Computed values

When Ru$_3$Ta$_2$Ti [P$\bar{3}$m1, No. 164] is calculated with MACE-MPA-0 (machine-learned potential), the Voigt–Reuss–Hill shear modulus is 26.56 GPa, the polycrystalline Young's modulus (Hill) is 76.50 GPa, the elastic stiffness coefficient c$_{11}$ is 273.5 GPa, the elastic stiffness coefficient c$_{12}$ is 194.2 GPa, the elastic stiffness coefficient c$_{13}$ is 173.3 GPa and the elastic stiffness coefficient c$_{33}$ is 288.4 GPa. When ordered AlP$_{0.5}$Sb$_{0.5}$ [P$\bar{4}$m2, No. 115] (-0.75% uniaxial strain along [001]) is calculated with LAK (remark: doubtful), the conduction-band effective mass is 0.28 m₀. When cuprite copper(I) oxide (-1% biaxial strain in the (001) plane) is calculated with SCAN, the conduction-band effective mass is 0.93 m₀. In the lab, unstrained Cu2O (Pn-3m) shows an electron mass of 0.99 m_e. We ran GGA-PBEsol on moncheite (platinum ditelluride) and found that its Debye temperature from elastic constants is 223.9 K.